Simulation summary

Compound, Symmetry, Functional, ρ_calc [g/cm^3], Energy relative to competing phases [meV per atom], E_coh [eV per atom]
CuBiBaF7, "Pna21, #33", DFT-r2SCAN, 6.20, 52, 4.26